First-principles data

When H_i in a-InGaZnO4 (quench rate 3 K/ps) (168-atom supercell, sample 2, EF at the CBM, referenced to ½H2) is calculated with DD-PBE0 (remark: a learned potential made the glass; the activation energy is too high, to judge by measurements), the sum of the lowest formation energy and the long-range migration barrier, charge +1 is 0.77 eV.

We ran HSE06 on a-SnO2 with interstitial H (156-atom supercell, sample 3, EF at the CBM, referenced to ½H2) (remark: a learned potential made the glass; the activation energy is too high, to judge by measurements on In-Ga-Zn oxides) and found that its sum of the lowest formation energy and the long-range migration barrier, charge +1 is -0.62 eV.

We ran HISS on interstitial H in amorphous In2O3 (in cells of 150 atoms) (150-atom supercell, sample 2, EF at the CBM, referenced to ½H2) (remark: a learned potential made the glass; the activation energy is too high, to judge by measurements on In-Ga-Zn oxides) and found that its sum of the lowest formation energy and the long-range migration barrier, charge +1 is -0.02 eV.

When H at an interstitial site in amorphous In-Hf-Zn oxide (In:Hf:Zn = 3:1:2 at. ratio) (145-atom supercell, sample 1, EF at the CBM, referenced to ½H2) is calculated with HSE06 (remark: a learned potential made the glass; the activation energy is too high, to judge by measurements on In-Ga-Zn oxides), the sum of the lowest formation energy and the long-range migration barrier, charge +1 is 0.37 eV.